Calculated properties

Formula	Space group	System	Method	Remark	Result
Sr2CaB6O12	R-3	-	DFT-PBEsol	-	harmonic average of the effective mass of holes over crystal directions 2.600 m_e; optical transition energy (median) 10.90 eV
cubic double perovskite strontium aluminum niobate	-	+0.75% biaxial strain in the (111) plane	DFT-r2SCAN	doubtful	harmonic average of the effective mass of holes over crystal directions 1.177 m_e
PbTlI₂Br	Pmmm	at 2 GPa	DFT-r2SCAN	-	harmonic average of the effective mass of holes over crystal directions 0.296 m_e
hexagonal Gd2O3	P-3m1	-	DFT-PBEsol	-	harmonic average of the effective mass of holes over crystal directions 1.014 m_e; largest local magnetic moment (spin contribution) 6.778 Bohr magnetons